First-principles data

r2SCAN run on VMo4Ge3 (I4/mcm), (101) surface, 4.3 Å film finished: density of states within about 0.2 eV of the Fermi level = 0.514 states/eV per atom
HSE12+SOC run on HfZrMoZn(110) surface (P4mm), d_slab = 4.8 Å finished: density of states within about 0.2 eV of the Fermi level = 0.563 states/eV per atom
PBEsol run on Ni7Al(100) surface (I4/mmm), d_slab = 3.5 Å finished: density of states within about 0.2 eV of the Fermi level = 1.486 states/eV per atom, spin polarisation near the Fermi level = -68.07 %, largest spin moment on one atom = 0.711 μB
PBEsol run on NbMoSi(001) surface (Pnma), d_slab = 16.1 Å finished: density of states within about 0.2 eV of the Fermi level = 0.801 states/eV per atom
BLYP run on Au7Ag2In2 (C2/m), (110) surface, 18.6 Å film finished: density of states within about 0.2 eV of the Fermi level = 0.284 states/eV per atom
PBEsol run on MnGa3(100) surface (P42/mnm), d_slab = 6.2 Å (remark: doubtful) finished: density of states within about 0.2 eV of the Fermi level = 0.530 states/eV per atom, spin polarisation near the Fermi level = 16.34 %, largest spin moment on one atom = 2.782 μB
r2SCAN+rVV10 run on VW3Cr4(110) surface (P4/mmm), d_slab = 6.3 Å finished: density of states within about 0.2 eV of the Fermi level = 1.101 states/eV per atom
HSE06 run on Ba8La(100) surface (I4/mmm), d_slab = 12.6 Å finished: density of states within about 0.2 eV of the Fermi level = 1.611 states/eV per atom
PBEsol run on YInBi2, (110)-oriented film, around 9 angstroms thick, outermost yttrium swapped out for lutetium (remark: doubtful) finished: density of states within about 0.2 eV of the Fermi level = 0.501 states/eV per atom
PBEsol run on ScRh2Si (I4/mmm), (100) surface, 4.1 Å film finished: density of states within about 0.2 eV of the Fermi level = 0.561 states/eV per atom
AM05 run on PdAu2Sn2Sb2(110) surface (C2/m), d_slab = 3.9 Å finished: density of states within about 0.2 eV of the Fermi level = 0.260 states/eV per atom
r2SCAN+SOC run on Mg2Pt(101) surface (I4/mcm), d_slab = 14.7 Å (remark: doubtful) finished: density of states within about 0.2 eV of the Fermi level = 0.337 states/eV per atom
r2SCAN run on BaPb3(0001) surface (R-3m), d_slab = 14.2 Å finished: density of states within about 0.2 eV of the Fermi level = 0.483 states/eV per atom
PBEsol run on Sc2As (P-62m) finished: density of states within about 0.2 eV of the Fermi level = 1.239 states/eV per atom
mBEEF run on Ca2Cu2Ga(100) surface (Immm), d_slab = 8.5 Å (remark: doubtful) finished: density of states within about 0.2 eV of the Fermi level = 0.456 states/eV per atom
LDA run on Sc4HfAl2 (R-3m) finished: density of states within about 0.2 eV of the Fermi level = 1.193 states/eV per atom